First-principles data

rock-salt MgO, aluminum interstitial, chemical potentials referenced to the elemental phases
functional: hybrid DFT (HSE06)
remark: a lower state may be missing; not checked against measurements
E_form (EF at midgap): 5.85 eV
thermodynamically stable charge state at EF = E_VBM + Eg/2: 3 e
E_form at the VBM (q = +3): -3.96 eV
E_form at the VBM (q = +2): 0.50 eV
E_form at the VBM (q = +1): 5.14 eV

ferroelectric LiNbO3 (R3c), B on Li's site, with the pure elements as reservoirs
functional: hybrid DFT (HSE06)
remark: not checked against measurements
E_form (EF at midgap): -0.39 eV
thermodynamically stable charge state at EF = E_VBM + Eg/2: 2 e
E_form at the VBM (q = +2): -5.62 eV
E_form at the VBM (q = +1): -1.33 eV

tetragonal GeO₂, hydrogen incorporated on the oxygen sublattice, chemical potentials referenced to the elemental phases
functional: rev-vdW-DF2 with HSE06 band edges
remark: not checked against measurements
E_form (EF at midgap): 3.15 eV
thermodynamically stable charge state at EF = E_VBM + Eg/2: 1 e

wurtzite GaN, copper interstitial, chemical potentials referenced to the elemental phases
functional: hybrid DFT (HSE06)
remark: a lower state may be missing; not checked against measurements
E_form (EF at midgap): 3.91 eV
thermodynamically stable charge state at EF = E_VBM + Eg/2: 1 e
E_form at the VBM (q = +1): 2.30 eV

w-AlN, carbon interstitial, chemical potentials referenced to the elemental phases
functional: r2SCAN with HSE06 band edges
remark: a lower state may be missing; not checked against measurements
E_form (EF at midgap): 6.68 eV
thermodynamically stable charge state at EF = E_VBM + Eg/2: 1 e

bixbyite In₂O₃ (Ia3̄), erbium incorporated on the indium sublattice, 24d Wyckoff site, 6-fold oxygen coordination, average distance 2.19 Å, chemical potentials equal to those of the pure elements
functional: hybrid DFT (HSE06)
remark: the guest's 4f shell is frozen; not checked against measurements
E_form (EF at midgap): -4.82 eV
thermodynamically stable charge state at EF = E_VBM + Eg/2: 0.00 e
E_form at the VBM (q = 0): -4.82 eV

cubic BAs (F4̄3m), silicon incorporated on the arsenic sublattice, chemical potentials referenced to the elemental phases
functional: hybrid DFT (HSE06)
remark: not checked against measurements
E_form (EF at midgap): 0.29 eV
thermodynamically stable charge state at EF = E_VBM + Eg/2: -1 e
E_form at the VBM (q = -1): 1.20 eV

tetragonal BaTiO₃ (P4mm), ruthenium incorporated on the titanium sublattice, chemical potentials referenced to the elemental phases
functional: hybrid DFT (HSE06)
remark: the perfect host is probably unstable at 0 K; a hybrid suits this metal reservoir poorly; not checked against measurements
E_form (EF at midgap): 6.64 eV
thermodynamically stable charge state at EF = E_VBM + Eg/2: 1 e
E_form at the VBM (q = +4): 3.99 eV
E_form at the VBM (q = +3): 4.07 eV
E_form at the VBM (q = +2): 4.36 eV
E_form at the VBM (q = +1): 4.95 eV

4H-SiC, barium incorporated on the carbon sublattice, 2b site, 4 Si neighbours, mean distance 1.88 Å, μi = μi(elemental phase)
functional: hybrid DFT (HSE06)
remark: not checked against measurements
E_form (EF at midgap): 12.62 eV
thermodynamically stable charge state at EF = E_VBM + Eg/2: 2 e
E_form at the VBM (q = +4): 7.83 eV
E_form at the VBM (q = +3): 8.45 eV
E_form at the VBM (q = +2): 9.48 eV
E_form at the VBM (q = +1): 11.33 eV

bromellite (BeO), zinc interstitial, chemical potentials referenced to the elemental phases
functional: hybrid DFT (HSE06)
remark: a lower state may be missing; the guest may have taken a host atom's site; not checked against measurements
E_form (EF at midgap): 8.63 eV
thermodynamically stable charge state at EF = E_VBM + Eg/2: 2 e
E_form at the VBM (q = +2): -0.94 eV
E_form at the VBM (q = +1): 4.71 eV
E_form at the VBM (q = 0): 10.84 eV

cubic ZnSe, lithium incorporated on the zinc sublattice, chemical potentials referenced to the elemental phases
functional: rev-vdW-DF2 with HSE06 band edges
remark: not checked against measurements
E_form (EF at midgap): -0.48 eV
thermodynamically stable charge state at EF = E_VBM + Eg/2: -1 e

h-BN, nickel interstitial, chemical potentials referenced to the elemental phases
functional: hybrid DFT (HSE06)
remark: a lower state may be missing; a hybrid suits this metal reservoir poorly; not checked against measurements
E_form (EF at midgap): 2.77 eV
thermodynamically stable charge state at EF = E_VBM + Eg/2: 1 e
E_form at the VBM (q = +2): -0.74 eV
E_form at the VBM (q = +1): 0.01 eV
E_form at the VBM (q = 0): 3.00 eV
E_form at the VBM (q = -2): 13.62 eV

diamond cubic Si (Fd-3m), Cd on Si's site, with the pure elements as reservoirs
functional: hybrid DFT (HSE06)
remark: not checked against measurements
E_form (EF at midgap): 2.83 eV
thermodynamically stable charge state at EF = E_VBM + Eg/2: -1 e
E_form at the VBM (q = +1): 2.70 eV
E_form at the VBM (q = 0): 2.90 eV
E_form at the VBM (q = -1): 3.40 eV
E_form at the VBM (q = -2): 4.35 eV

ordered Ga₀.₁₂₅Al₀.₈₇₅N (Cm), boron interstitial, ordered alloy, chemical potentials referenced to the elemental phases
functional: rev-vdW-DF2 with HSE06 band edges
remark: a lower state may be missing; not checked against measurements
E_form (EF at midgap): 4.99 eV
thermodynamically stable charge state at EF = E_VBM + Eg/2: 2 e

beta-Ga2O3 (C2/m), Cr on Ga's site, on the 4i site with 6 O neighbours at a mean 2.00 Å, with the pure elements as reservoirs
functional: rev-vdW-DF2 with HSE06 band edges
remark: not checked against measurements
E_form (EF at midgap): -0.37 eV
thermodynamically stable charge state at EF = E_VBM + Eg/2: 1 e

ZnInGaO₄ (R3m), lithium incorporated on the zinc sublattice, chemical potentials referenced to the elemental phases
functional: r2SCAN with HSE06 band edges
remark: not checked against measurements
E_form (EF at midgap): 0.75 eV
thermodynamically stable charge state at EF = E_VBM + Eg/2: -1 e

C (Fd-3m), Ti on C's site, with the pure elements as reservoirs
functional: rev-vdW-DF2 with HSE06 band edges
remark: not converged with the cell's size; not checked against measurements
E_form (EF at midgap): 8.97 eV
thermodynamically stable charge state at EF = E_VBM + Eg/2: 0.00 e

B-Ta₂O₅ (C2/c), rhenium incorporated on the tantalum sublattice, chemical potentials referenced to the elemental phases
functional: rev-vdW-DF2 with HSE06 band edges
remark: not checked against measurements
E_form (EF at midgap): 4.61 eV
thermodynamically stable charge state at EF = E_VBM + Eg/2: 2 e

YAl3N4 (Cm), P on N's site, an ordered alloy, on the 2a site with 4 Al neighbours at a mean 2.02 Å, with the pure elements as reservoirs
functional: r2SCAN with HSE06 band edges
remark: not checked against measurements
E_form (EF at midgap): 0.81 eV
thermodynamically stable charge state at EF = E_VBM + Eg/2: 0.00 e

anatase TiO₂, potassium interstitial, chemical potentials referenced to the elemental phases
functional: rev-vdW-DF2 with HSE06 band edges
remark: a lower state may be missing; not checked against measurements
E_form (EF at midgap): 1.12 eV
thermodynamically stable charge state at EF = E_VBM + Eg/2: 1 e

monoclinic ZrO2 (P21/c), Fe on Zr's site, with the pure elements as reservoirs
functional: r2SCAN with HSE06 band edges
remark: not checked against measurements
E_form (EF at midgap): 7.22 eV
thermodynamically stable charge state at EF = E_VBM + Eg/2: -1 e

rutile MgF₂ (P4₂/mnm), arsenic incorporated on the magnesium sublattice, chemical potentials referenced to the elemental phases
functional: hybrid DFT (HSE06)
remark: not checked against measurements
E_form (EF at midgap): 7.19 eV
thermodynamically stable charge state at EF = E_VBM + Eg/2: 1 e
E_form at the VBM (q = +1): 2.46 eV
E_form at the VBM (q = 0): 8.61 eV
E_form at the VBM (q = -1): 16.10 eV
E_form at the VBM (q = -2): 24.30 eV

polar orthorhombic HfO₂ (Pca2₁), silicon incorporated on the oxygen sublattice, 4a site coordinated by 3 Hf and 1 O, average neighbour distance 2.21 Å, with elemental reservoirs
functional: hybrid DFT (HSE06)
remark: an unsure finite-size correction; not checked against measurements
E_form (EF at midgap): 7.01 eV
thermodynamically stable charge state at EF = E_VBM + Eg/2: 6 e
E_form at the VBM (q = +6): -11.21 eV

ζ-Nb₂O₅, molybdenum interstitial, chemical potentials referenced to the elemental phases
functional: r2SCAN with HSE06 band edges
remark: a lower state may be missing; an unsure finite-size correction; not checked against measurements
E_form (EF at midgap): -4.14 eV
thermodynamically stable charge state at EF = E_VBM + Eg/2: 6 e